- H-terminated Si₀.₇₅Ge₀.₂₅(001)-(2×1), reaction H* + H* → H2(g) (recombinative desorption) at the two atoms of one dimer (Si-H and Si-H), 2.41 nm² cell: HSE06-D3(BJ)//r²SCAN+rVV10 (remark: not checked against measurements; one random arrangement of the alloy) ΔE_rxn (separated products) 2.15 eV, ΔEr to the adsorbed product state, prior to desorption 2.08 eV, desorption energy of the volatile product 0.08 eV
- NiSi(010) surface step SiH₂I(ad) → SiHI(ad) + H(ad) (Ni/Si-terminated, cell edges b < a < c): RPBE//rev-vdW-DF2 (remark: not checked against measurements) ΔrE for separately adsorbed species -0.63 eV
- reaction H2O* + O* → 2 OH* on Si-terminated tetragonal MoSi2(112) precovered with 14.5 O per nm², 1.24 nm² cell: optB88-vdW//rev-vdW-DF2 (remark: not checked against measurements; the surface itself rearranges; the layer rearranges into a lower form than its reference; the layer has a lower arrangement that the search missed; may include a further rebuilding of the surface) ΔrE for separately adsorbed species -0.05 eV
- the reaction Rh(Me-amd)(CO)* → Rh(CO)* + Me-amd* on Rh(111), Me-amd: N,N'-dimethylacetamidinate: rev-vdW-DF2 (remark: this method puts whole depositions too far uphill) ΔrE for separately adsorbed species 0.49 eV